Formula & Case & Functional & Remark & Initial-state Zn 1s core-level shift (CLS) from the mean Zn binding energy in the defect-free film [eV] & Initial-state ΔBE(Zn 1s) vs. the same atom without the defect [eV] \\
\hline
amorphous ternary oxide containing indium and zinc in a mole ratio of 2 to 1 & Zn atom (bonded to 4 O; 2.26 Å from the defect) at interstitial H (charge -1; as H on metal; nearest metals Zn at 1.8 Å, In at 1.9 Å, Zn at 2.3 Å, Zn at 2.9 Å and In at 3.5 Å) & DFT (r2SCAN) & not checked against measurements; a learned potential made the glass; usually not the lowest form at this charge; without the cell's charged background, about 0.2 eV higher per unit of positive charge; with the core hole its sign may differ & 0.02 & 0.03 \\
amorphous In-Ga-Zn oxide (In:Ga:Zn = 2:1:3) & Zn atom (bonded to 4 O; 3.45 Å from the defect) at interstitial H (charge +1; as a hydroxyl; nearest metals Zn at 2.5 Å, Zn at 2.5 Å, Zn at 2.6 Å, In at 2.7 Å and In at 3.2 Å) & DFT (r2SCAN) & not checked against measurements; a learned potential made the glass; includes a lasting rearrangement of the glass; without the cell's charged background, about 0.2 eV higher per unit of positive charge; with the core hole its sign may differ & 0.99 & 0.13 \\